First-principles data

RuSe2 in Pa-3
functional: MACE-MPA-0 (machine-learned potential)
formation energy: -0.4 eV/atom
experiment: formation enthalpy = -161.5 kJ/mol (pyrite type, 298 K)

NbTaLi2O6 in C2, No. 5
functional: optB88-vdW
formation energy: -2.9 eV/atom

Be4Se3S in P-43m
functional: optB88-vdW
formation energy: -0.9 eV/atom

VGeSi in F222, No. 22
functional: PBE
formation energy: -0.3 eV/atom

YPt2Si2 in P4/nmm
functional: PBE
formation energy: -1.1 eV/atom

rhombohedral Sb2Se3 in R-3m
functional: LDA
remark: doubtful: it includes the strain energy of another functional's geometry
formation energy: -0.2 eV/atom
experiment: Sb2Se3 (Pnma): formation enthalpy = -30.5 kcal/mol, or -0.265 eV/atom (298 K, high-temperature calorimetry)

Nb2CN in R-3m, No. 166
functional: PBE
remark: doubtful: it includes the strain energy of another functional's geometry
formation energy: -0.8 eV/atom

ScPdZn in Cmcm
functional: PBEsol
formation energy: -0.7 eV/atom

Sb8Te3Se2S7 in Pm
functional: PBE+D3(BJ)
formation energy: -0.3 eV/atom

ordered Na1.5Li0.5O in Pn-3m, No. 224
functional: LDA
formation energy: -1.5 eV/atom

NbTaScYO8 in C2, No. 5
functional: LAK
remark: doubtful: it includes the strain energy of another functional's geometry
formation energy: -3.5 eV/atom

hexagonal lanthanum chloride
functional: PBE
remark: doubtful: it includes the strain energy of another functional's geometry
formation energy: -2.5 eV/atom
experiment: formation enthalpy = -1071.1 kJ/mol (298.15 K)

W2CaSrO8 in I-4, No. 82
functional: PBEsol
remark: doubtful: it includes the strain energy of another functional's geometry
formation energy: -2.7 eV/atom

Cu3Ag2Ni in C2/m, No. 12
functional: PET-OMat-S (machine-learned potential)
formation energy: 0.1 eV/atom

In6SbAs2P3 in P31m, No. 157
functional: r²SCAN
formation energy: -0.3 eV/atom

niobium nitride in I41md, No. 109
functional: PBE
formation energy: -1.1 eV/atom
experiment: NbN (ε, hexagonal, P63/mmc): formation enthalpy = -234 kJ/mol, or -1.21 eV/atom